HSE06 on r2SCAN geometries run on amorphous 4:1:1 indium-gallium-zinc oxide, O atom (bonded to 3 In and 1 Zn; 3.44 Å from the defect) at an O vacancy holding two H (charge +2; as one H on metal and a hydroxyl; the missing O was bonded to 3 In; nearest metals In at 2.1 Å, In at 2.1 Å, In at 2.2 Å, In at 3.0 Å and In at 3.5 Å) (remark: such values missed their lab check; a learned potential made the glass; the structure isn't a minimum in HSE06) finished: oxygen-17 quadrupolar coupling C_Q = -3.29 MHz